Compound; Case; Method; Remark; Result
Se dopant on the interfacial As site of the TiN(001)/In0.5Ga0.5As(001) contact; 1.44·10¹⁴ at./cm²; HSE; "the Fermi level reaches a band edge; a coarse k-mesh; an idealized interface; the same calculation in r2SCAN failed its lab check on Si and Ge"; change in electron barrier height upon doping 0.23 eV
I-42d ZnSnSb2(100) on F-43m ZnTe(100), fit 2; -; r2SCAN+rVV10 with dielectric-dependent hybrid r2SCAN band edges; not checked against measurements; "valence band discontinuity ΔEv (positive if higher in ZnSnSb2) 0.62 eV; conduction band discontinuity ΔEc (positive if higher in ZnSnSb2) -1.36 eV"
Os(0001) on top of Sc2O3(110) (bixbyite type); -; r2SCAN+rVV10 with HSE06 band edges; -; electron injection barrier 2.29 eV
R-3m YOF(01-12) on I4/mmm WSi2(110); -; r2SCAN+rVV10; this method missed its lab check; film's out-of-plane static permittivity 12.1
MgS1−xTex (x = 0.125)–InxGa1−xAs (x = 0.25) heterointerface on GaAs(110); -; HSE06+SOC; -; "valence band discontinuity ΔEv (positive if higher in MgS0.875Te0.125) -1.770 eV; computed band gap of MgS0.875Te0.125 3.440 eV; computed band gap of In0.25Ga0.75As 0.976 eV"
F-43m SiGe(110) on P-4m2 AlInP2(112) [zincblende (110)], fit 2; -; r2SCAN+rVV10 with HSE06 band edges; not checked against measurements; "valence band discontinuity ΔEv (positive if higher in SiGe) 0.97 eV; conduction band discontinuity ΔEc (positive if higher in SiGe) -0.21 eV"
crystalline Hf3NbC4/a-Al2O3 interface, interfacial oxygen 7 nm⁻²; -; r²SCAN; a learned potential made the glass; separated-electrode WF 4.983 eV
InP(110)/AlAs(110) junction; -; r2SCAN+rVV10; this method missed its lab check; conduction band discontinuity ΔEc (positive if higher in InP) -0.42 eV
Cmc21 Cs2Se3(010) on F-43m BeTe(100); -; r2SCAN+rVV10 with HSE06 band edges; -; "valence band discontinuity ΔEv (positive if higher in Cs2Se3) -0.09 eV; conduction band discontinuity ΔEc (positive if higher in Cs2Se3) -0.84 eV"
β-Al1.25Ga0.75O3/β-Al1.25In0.25Ga0.5O3 on β-Al1.25In0.25Ga0.5O3(010); -; a dielectric-dependent hybrid+SOC; this method failed a lab check: barrier for holes; valence band discontinuity ΔEv (positive if higher in β-Al1.25Ga0.75O3) 0.073 eV
film of ThN(100) on ZnTiO3(0001); -; r2SCAN+rVV10; -; "shortest nearest-neighbour distance across the interface 2.06 Å; interfacial dipole energy -0.80 eV"
BaAg2(112) on a TiO2(100) (P4_2/mnm) substrate; -; r2SCAN+rVV10 with HSE06 band edges; this method failed a lab check: a barrier's change between two metals on one substrate; "electron injection barrier 0.46 eV; hole injection barrier 2.91 eV"
film of VN(100) on Ti5Si3(10-10); -; r2SCAN+rVV10; -; "work of separation per unit area 3.76 J/m2; shortest nearest-neighbour distance across the interface 1.94 Å; ΔΦ (VN relative to Ti5Si3) -0.02 eV"
a-Y2O3/In2AsP heterojunction; -; r²SCAN; "a learned potential made the glass; this method failed its lab check"; "dielectric layer mass density 4.997 g/cc; ε_inf (insulator) 3.810"
film of hexagonal CdSe(10-10) on HgCdTe2(100) [zincblende (110)]; -; r2SCAN+rVV10; -; "work of separation per unit area 0.26 J/m2; shortest nearest-neighbour distance across the interface 2.80 Å; interfacial dipole energy 0.47 eV"
MoSSe on SnS2; -; r2SCAN+rVV10 with HSE06 band edges; this method failed a lab check: barrier for holes; valence band discontinuity ΔEv (positive if higher in SnS2) -1.762 eV
film of Ti5Si4(101) on AlF3(01-12); -; r2SCAN+rVV10; this method failed a lab check: work of separation; work of separation per unit area 1.14 J/m2
Fm-3m ZrO2(111) on 4H SiC(0001)A; -; r2SCAN+rVV10 with HSE06 band edges; -; "valence band discontinuity ΔEv (positive if higher in ZrO2) -1.13 eV; conduction band discontinuity ΔEc (positive if higher in ZrO2) 0.72 eV"
Ag(001) on top of ZrN(110) (rock salt type); -; r2SCAN+rVV10; -; "interface separation energy 2.08 J/m2; metal–substrate work of adhesion Wa (not exceeding 2σ_metal) 2.08 J/m2; contact angle 53 degrees; interface distance d_int 2.42 Å"
film of CrB4(100) on BiInO3(100); -; r2SCAN+rVV10; this method failed a lab check: work of separation; work of separation per unit area 2.93 J/m2
trigonal Pr2O3(0001)/ThOSe(001) junction; -; r2SCAN+rVV10 with HSE06 band edges; 4f levels left out; "valence band discontinuity ΔEv (positive if higher in Pr2O3) -0.31 eV; conduction band discontinuity ΔEc (positive if higher in Pr2O3) 3.58 eV"
P in place of Si at the interface of CaF2 on Si(111); 1.95×10¹⁴ per cm²; r²SCAN; "an idealized interface; this method failed its lab check"; ΔE_seg (bulk Si → interface) -0.33 eV
V2GaC(0001) on an Al4C3(0001) substrate; -; r2SCAN+rVV10 with HSE06 band edges; this method failed a lab check: a barrier's change between two metals on one substrate; "electron injection barrier 0.14 eV; hole injection barrier 2.00 eV"
film of ZrRh3(110) on Sc2Se3(001); -; r2SCAN+rVV10; this method failed a lab check: work of separation; work of separation per unit area 2.43 J/m2